{"compound": "4H-germanium", "space_group": "P63/mmc", "system": "(0001)-oriented surface, H-terminated 13.2 Å slab", "method": "HSE06", "ionization energy [eV]": 4.69}
{"compound": "α-cristobalite silicon(IV) oxide", "system": "(1 0 0)-oriented surface, film 10.1 angstroms in thickness", "method": "LDA", "ionization energy [eV]": 6.73, "experiment": "SiO2 (amorphous): ionisation energy = 9.4 eV"}
{"compound": "trigonal ordered Mg0.5Cd0.5S", "space_group": "P3m1", "system": "(11-20)-oriented surface, film 10.2 angstroms in thickness", "method": "PBE+D3", "ionization energy [eV]": 6.19}
{"compound": "trigonal GaAl2P3", "space_group": "P3m1", "system": "(11-20)-oriented surface, film 7.7 angstroms in thickness", "method": "WC", "ionization energy [eV]": 5.65}
{"compound": "monoclinic diantimony trisulfide", "space_group": "C2/m", "system": "nanosheet, layer count 3", "method": "PBE+D3(BJ)", "ionization energy [eV]": 5.76}
{"compound": "wurtzite aluminium arsenide", "space_group": "P63mc", "system": "(10-10)-oriented surface, film 14.0 angstroms in thickness", "method": "HSE06@PBE", "ionization energy [eV]": 5.72, "experiment": "AlAs (F-43m): ionisation energy = 6 eV"}
{"compound": "2H-copper scandium oxide", "space_group": "P63/mmc", "system": "(11-20)-oriented surface, film 4.8 angstroms in thickness", "method": "PBE", "ionization energy [eV]": 3.92}
{"compound": "zinc-blende AlP", "space_group": "F-43m", "system": "(110) surface, 9.7 Å film", "method": "SCAN", "ionization energy [eV]": 6.02}
{"compound": "hexagonal lithium niobite", "space_group": "P63/mmc", "system": "(11-20)-oriented surface, film 4.3 angstroms in thickness", "method": "r2SCAN", "ionization energy [eV]": 2.92}
{"compound": "tantalum disulphide", "system": "neutral vacancy on the S sublattice in a sheet, +4% in-plane biaxial strain, 36-atom supercell", "method": "HSE06", "remark": "doubtful: the k-mesh, or the interpolation on it, may be too coarse", "ionization energy [eV]": 5.98}
{"compound": "ScGaS3", "system": "neutral Sc antisite on the Ga site in a sheet, 35-atom supercell", "method": "PBE", "remark": "doubtful", "ionization energy [eV]": 7.06}
{"compound": "zirconium(IV) oxide", "system": "slab cut parallel to the (100) plane, ~8 Å thick", "method": "PBEsol", "ionization energy [eV]": 7.34}
{"compound": "BiSeCl", "space_group": "Pnma", "system": "(001) surface, 11.7 Å film", "method": "LDA", "ionization energy [eV]": 6.27}
{"compound": "tetragonal ordered Sc0.5Al0.5N", "space_group": "P4/mmm", "system": "(1 1 0)-oriented surface, film 12.9 angstroms in thickness", "method": "PBEsol", "ionization energy [eV]": 3.69}
{"compound": "rhombohedral ordered PbS0.5Te0.5", "space_group": "R-3m", "system": "(11-20)-oriented surface, film 8.9 angstroms in thickness", "method": "HSEsol", "ionization energy [eV]": 5.12}
{"compound": "tetragonal ordered PbS0.5Se0.5", "space_group": "P4/mmm", "system": "(1 1 0)-oriented surface, film 12.0 angstroms in thickness", "method": "r2SCAN", "ionization energy [eV]": 4.61}
{"compound": "orthorhombic K2NaAlAs2", "space_group": "Ibam", "system": "(0 1 0)-oriented surface, film 7.6 angstroms in thickness", "method": "PBE", "ionization energy [eV]": 1.99}
{"compound": "Ag2Se", "space_group": "Cmcm", "system": "(010) surface, 7.8 Å film", "method": "PBEsol", "ionization energy [eV]": 5.16}
{"compound": "MgCd2SeTe2", "space_group": "P3m1", "system": "(11-20) surface, 4.5 Å film", "method": "WC", "ionization energy [eV]": 5.76}
{"compound": "orthorhombic barium disulfide", "space_group": "Cmcm", "system": "(0 0 1)-oriented surface, film 6.0 angstroms in thickness", "method": "PBEsol", "ionization energy [eV]": 3.90}
{"compound": "tetragonal Li4PH", "space_group": "I41/a", "system": "(0 0 1)-oriented surface, film 12.1 angstroms in thickness", "method": "HSE06@PBE", "ionization energy [eV]": 3.83}
{"compound": "CaPbTe2", "system": "slab cut parallel to the (11-20) plane, slab thickness ca. 9 Å, Miller indices {110} in the underlying cubic lattice, Se substitution at the outermost Te positions", "method": "PBEsol", "ionization energy [eV]": 4.59}
{"compound": "monoclinic ordered In0.75Ga0.25N", "space_group": "Cm", "system": "(0 1 0)-oriented surface, film 8.6 angstroms in thickness", "method": "WC", "ionization energy [eV]": 5.44}
{"compound": "diamond cubic elemental silicon", "space_group": "Fd-3m", "system": "(1 1 1)-oriented surface, H-terminated 9.4 Å slab", "method": "HSE06@PBE", "ionization energy [eV]": 5.16}
{"compound": "Zn2SSe", "space_group": "P3m1", "system": "(11-20) surface, 4.0 Å film", "method": "HSE06+D3(BJ)-ATM", "ionization energy [eV]": 6.70}
{"compound": "γ-nitrate of potash", "system": "(11-20)-oriented surface, film 5.5 angstroms in thickness", "method": "PBE0@PBE", "ionization energy [eV]": 7.95}
{"compound": "orthorhombic In2AlP2As", "space_group": "Imm2", "system": "(0 1 0)-oriented surface, film 12.4 angstroms in thickness", "method": "HSE06", "ionization energy [eV]": 5.61}
{"compound": "alpha-quartz germanium(IV) oxide", "system": "(10-11)-oriented surface, film 10.5 angstroms in thickness", "method": "WC", "ionization energy [eV]": 7.37}
{"compound": "GeSb2Se4", "system": "nanosheet", "method": "vdW-DF-C09", "remark": "doubtful", "ionization energy [eV]": 4.93}
{"compound": "InGaPAs", "space_group": "R3m", "system": "(11-20) surface, 4.1 Å film", "method": "HSE06@PBE", "ionization energy [eV]": 5.74}
{"compound": "In2TeSe", "space_group": "R3m", "system": "sheet, 2 layers", "method": "PBE+D3", "remark": "doubtful", "ionization energy [eV]": 5.07}
{"compound": "monoclinic AgGaBr4", "space_group": "C2/m", "system": "nanosheet, layer count 2", "method": "PBE+D3", "ionization energy [eV]": 6.01}